Simulation summary

* wurtzite AlN with In on 8.33% of the cation sites, with the dopants filling whole columns along c, stress-free, Al44In4N48 cell: DFT-LDA (remark: the same calculation in r2SCAN+rVV10 missed its lab check) electromechanical coupling kt² 7.0 %
* the aqueous cleavage of the Si-N bond of Si(NH2)3-NH2 (a cluster model of silicon nitride) by H3PO4, 3 further explicit waters, etchant at 1 mol/L, a second alternative to the lowest path found, associative path: r²SCAN-D4/SMD//B3LYP-D4 (remark: this method missed its lab check; ωB97M-V's Si-N barriers are far below those from measured etch rates) Gibbs energy barrier at 25 °C (largest rise from the reactants or any minimum reached first) 45.7 kJ/mol
* gas-phase dissociative electron attachment e⁻ + BCl2(OtBu) → BCl2 + OtBu⁻: r²SCAN-D4//ωB97X-D3(BJ) (remark: not checked against measurements) thermochemical threshold energy at 0 K 3.75 eV
* *PH₃ → *PH₂ + *H over Rh(211): r²SCAN+rVV10//rev-vdW-DF2 (remark: not checked against measurements; the slab's lower magnetic state isn't used) reaction energy (each species adsorbed separately) -1.08 eV
* monoclinic HfO2 in P21/c, interstitial Ta, net spin 1 μB at charge -2 and 0 μB at charge -3: DD-r²SCAN (remark: one charge is never the lowest (negative U); such values missed their lab check) vertical photoionization energy (electron release from charge -3) 1.21 eV
* AlOF in the amorphous phase, reaction AlBr2* + F* → Al vacancy + AlFBr2(g) at a top Al atom (originally bonded to 4 F and 2 O), in a rebuilt form of the surface, 1.39 nm² cell: RPBE//r²SCAN+rVV10 (remark: not checked against measurements; a state may be metastable; one site of one small amorphous model) desorption energy of the etch product 2.24 eV
* elementary step Mo(NH)F₆* → Mo(NH)F₅* + F* on β-Mo₂N(001) (Mo/N termination): optB88-vdW//rev-vdW-DF2 (remark: this method puts whole depositions too far uphill) reaction energy (each species adsorbed separately) -1.34 eV
* amorphous oxide with a metal composition of In:Ga:Zn = 1:3:2, Zn atom (bonded to 4 O; 3.36 Å from the defect) at an O vacancy holding one H (charge -1; as H on metal; the missing O was bonded to 1 In and 2 Ga; nearest metals Ga at 1.5 Å, Ga at 1.7 Å, In at 2.7 Å, Zn at 3.1 Å and In at 3.5 Å): r2SCAN meta-GGA (remark: not checked against measurements; a learned potential made the glass; metals trap two of the electrons, and in HSE06 such forms are almost never as stable as charge +1; without the cell's charged background, about 0.2 eV higher per unit of positive charge; with the core hole its sign may differ) initial-state Zn 1s binding-energy shift (relative to its element's mean in the defect-free film) 0.42 eV, initial-state Zn 1s binding-energy shift (relative to the same atom without the defect) -0.09 eV